r2SCAN run on Y/W co-substituted Pca2₁ HfO₂ (Y on 6.25% of cation sites, W on 3.12% of cation sites), stress-free, one quasi-random Hf29Y2WO64 cell, uniform polarization reversal through the tetragonal structure (remark: not checked against measurements) finished: polarisation switching barrier = 61.8 meV per formula unit, relative energy of the reversed state (initial state = 0, dopants not redistributed) = -6.4 meV per formula unit, switched charge density along c divided by two (Ps) = 50.9 μC cm⁻²
r²SCAN+rVV10 on rev-vdW-DF2 geometries run on bare (100) surface of TiN, ordered monolayer of the phosphonic acid C11H23O3P (R-PO(OH)2 → RPO3H* + ½ H2, R = undec-10-enyl), 3.74 molecules per nm², 1 per cell (remark: this kind of calculation missed its lab check; such changes were mostly too negative) finished: work function shift relative to the uncoated surface = 0.82 eV
optB88-vdW//rev-vdW-DF2 run on reaction Ru(CH2CHCHCH2)(PhEt)* → Ru(CH2CHCCH2)(PhEt)* + H* on Ru(10-15) precovered with 11.8 H per nm², 1.69 nm² cell, PhEt: ethylbenzene (remark: the same calculation in rev-vdW-DF2 missed its lab check on clean surfaces' barriers) finished: ETS relative to the gas-phase reactant = -1.95 eV
optB88-vdW//rev-vdW-DF2 run on adsorbed CHCH(CH)O on Rh(100) (remark: the same calculation in rev-vdW-DF2 missed its lab check) finished: formation energy w.r.t. CH₄(g) + H₂O(g) + H₂(g) = 3.64 eV
G0W0@ωB97X-D3(BJ)//ωB97X-D3(BJ) run on gaseous YCp2H, name: bis(cyclopentadienyl)hydridoyttrium (remark: not checked against measurements) finished: ionisation energy of occupied level 1, counted from the highest, degenerate levels grouped = 8.5 eV, ionisation energy of occupied level 2, counted from the highest, degenerate levels grouped = 8.8 eV, ionisation energy of occupied level 3, counted from the highest, degenerate levels grouped = 9.1 eV, ionisation energy of occupied level 4, counted from the highest, degenerate levels grouped = 12.8 eV, ionisation energy of occupied level 5, counted from the highest, degenerate levels grouped = 13.1 eV, ionisation energy of occupied level 6, counted from the highest, degenerate levels grouped = 13.5 eV
r²SCAN+rVV10 run on a-SiO₂ (4.1 OH/nm²), band of the O-H stretch of weakly hydrogen-bonded OH bonded to Si (2 modes per cell) at the reacting site before the step O-H* + O-MoOCl3* → (O)2MoOCl2* + HCl (earlier: MoOCl4 binds at O-H and loses Cl as HCl), 1.5 nm² cell (remark: one small patch, and a learned potential made the glass) finished: average length of the stretching bonds = 0.965 Å, Cartesian interatomic force constant along the bond = 47.8 eV/Å², hydrogen-bond H···acceptor distance (Cl or O acceptor) = 2.42 Å
LAK on r²SCAN geometries run on amorphous In-Zn oxide (In:Zn = 1:3), O atom (of those within 4 Å) whose 1s level changes most at an O vacancy (charge 0) (remark: such values missed their lab check; a learned potential made the glass; most sites may ionize in a larger cell; some sites aren't minima in HSE06; some sites include a lasting rearrangement of the glass) finished: absolute value of C_Q(¹⁷O), averaged over 27 sites = 2.44 MHz, unsigned ¹⁷O QCC (C_Q), min. over 27 sites = 0.77 MHz, greatest magnitude of C_Q = e²qQ/h for ¹⁷O among 27 sites = 3.91 MHz, SD (1σ) of abs(C_Q) for ¹⁷O over 27 sites = 0.71 MHz, average absolute ¹⁷O quadrupole coupling constant C_Q for the 3 sites where O is bonded to 2 In and 2 Zn = 3.08 MHz, average absolute ¹⁷O quadrupole coupling constant C_Q for the 4 sites where O is bonded to 3 In and 1 Zn = 2.60 MHz
LDA run on Ba₅Zr₄O₁₃ (Ruddlesden-Popper), stress-free, space group C2/c, the ideal Ruddlesden-Popper cell's axes a ≤ b (remark: the same calculation in r2SCAN+rVV10 missed its lab check; its symmetry isn't settled) finished: soft-mode frequency ωs in the a direction = 102 1/cm, polar soft-mode frequency ωSM along b = 102 1/cm, ω_soft (E ∥ c) = 127 1/cm, ratio of the soft-mode dielectric strength to the ionic permittivity along a = 0.20, relative contribution of the soft mode to the lattice dielectric constant along b = 0.20, proportion of the ionic dielectric response along c arising from the soft phonon = 0.29